## tetragonal PtNa2H4 (#139)
hybrid DFT (HSE06) results
calculated band gap: 3.2 eV

## cubic W3Ni2Cs2O12 (#198), temperature: 200
r2SCAN+U results
four-phonon scattering fraction for heat-carrying modes at 200 K from the Boltzmann transport equation with r2SCAN+U: 22.0 %
r2SCAN+U BTE phonon MFP at 50% thermal conductivity accumulation at 200 K: 32.3 nm

## LiVS2 (P63/mmc), temperature: 300
DFT (r2SCAN) results
remark: without scattering by spins
maximum directional lattice thermal conductivity at 300 K from the Boltzmann transport equation with r2SCAN: 16.92 W/(m·K)
κ_L (avg., isotopically pure, 300 K, r2SCAN-BTE): 12.67 W/(m·K)
a-axis lattice thermal conductivity at 300 K (r2SCAN, phonon BTE): 16.92 W/(m·K)
lattice contribution to the thermal conductivity along b at 300 K (Boltzmann transport, r2SCAN meta-GGA): 16.92 W/(m·K)
c-axis κ_lat at 300 K from first-principles Boltzmann transport (r²SCAN): 3.53 W/(m·K)

## LiGaTe2 (I-42d), temperature: 300, mass of: Li, mass: 107.9
Boltzmann equation in PET-MAD, on a structure that the potential relaxed and DFT didn't, with Li's mass set to 107.9 results
mean phonon thermal conductivity at 300 K from ML-potential Boltzmann transport with mass substitution on one element: 2.63 W/(m·K)
lattice thermal conductivity along the most conductive direction at 300 K from the Boltzmann transport equation (machine-learned potential, atomic mass of one element changed): 2.91 W/(m·K)
smallest principal value of the MLIP-based BTE lattice thermal conductivity tensor at 300 K with the mass of one element artificially altered: 2.49 W/(m·K)
κ_lat anisotropy (max/min) at 300 K from the phonon BTE using an ML potential, with mass substitution on one element: 1.17
average isotopically pure lattice thermal conductivity at 300 K (BTE, machine-learning potential, atomic mass of one element changed): 2.69 W/(m·K)
phonon ⟨Γ/ω⟩ at 300 K (MLIP, BTE, modified mass for one element): 1.61 %

## trigonal CdBiTeI3 (#156)
DFT (r2SCAN) results
volumetric mass density: 5.80 g/cc
cohesion energy: 2.14 eV per atom

## Ti2NbC3 (P63/mmc)
DFT (r2SCAN) results
ΔH_f: -0.8 eV per atom

## hexagonal TaHfCAs (#186)
DFT (r2SCAN) results
V/N: 15 Å^3/atom

## orthorhombic InRbBr2 (#62)
r2SCAN+rVV10 results
calculated direct band gap: 1.01 eV
calculated fundamental gap including spin–orbit effects: 1.00 eV

## hexagonal Al2GaSi2As3 (#186)
TASK results
calculated offset of the lowest direct gap above the band gap from the TASK meta-GGA: 0.38 eV

## MgAl3 (Pm-3m)
DFT (r2SCAN) results
electrical resistivity at 300 K: 4 μΩ-cm

## triclinic ScTeSe (#2)
DFT (r2SCAN) results
shear modulus G: 25 GPa
E: 64 GPa

## trigonal WHgAsPSe2 (#156)
r2SCAN+rVV10 results
remark: with spin-orbit coupling
ΔE vs. competing phases: 87 meV atom⁻¹

## tetragonal Sn2Cu2CaTe4 (#119)
hybrid DFT (HSE06) results
calculated band gap: 0.2 eV

## TiRu2Te (Fm-3m)
DFT (r2SCAN) results
net magnetic moment μ: 0.5 Bohr magnetons per atom

## orthorhombic Mg2Si5O12 (#21)
r2SCAN, of the electrons alone, at long wavelengths results
birefringence: 0.018
real part of the refractive index: 1.511

## orthorhombic CuSrO2
r2SCAN+U results
lowest optical phonon frequency at Γ: 80 cm^-1

## orthorhombic TiZrZn2N4 (#26)
DFT (r2SCAN) results
bulk modulus: 159 GPa

## triclinic Ta2Ti2ZnCu2O12 (#1)
Meep, on r2SCAN+U with the gap of HSE06 results
wire grid polarizer contrast ratio at 193 nm: 36.0 dB
WGP transmission T (λ = 193 nm): 24 %

## tetragonal SnZrO4 (#109), wavelength: 193, thickness: 1200, diameter: 40, bias: 3, gap: HSE06, bands: semilocal
a photodiode's simulation (drift-diffusion, with HSE06's gap and AMSET on r2SCAN's bands) results
photodetector bandwidth: 10.94 GHz
quantum efficiency at a wavelength of 193 nm: 100 %
bandwidth-efficiency product (BEP): 10.94 GHz
photocurrent density at saturation: 2486.5 A/cm²

## NaSrI2Br (Pnma)
DFT (r2SCAN) results
shear modulus G: 9 GPa
E: 25 GPa

## cubic NiN2O6 (#205), temperature: 300
r2SCAN+U results
four-phonon scattering fraction for heat-carrying modes at 300 K from the Boltzmann transport equation with r2SCAN+U: 38.0 %
r2SCAN+U BTE phonon MFP at 50% thermal conductivity accumulation at 300 K: 8.6 nm

## orthorhombic MgSi2B2O8 (#62)
hybrid DFT (HSE06) results
calculated band gap: 7.6 eV

## tetragonal ReNaO4 (#88)
r2SCANh results
optical dielectric constant: 2.85
lowest optical phonon frequency at Γ: 81 cm^-1
highest optical phonon frequency for q → 0 including the nonanalytic term: 1013 cm^-1

## monoclinic KHI2 (#14)
r2SCANh results
calculated direct band gap: 4.91 eV
calculated fundamental gap including spin–orbit effects: 4.65 eV
volumetric mass density: 3.19 g/cc
ΔE vs. competing phases: 29 meV atom⁻¹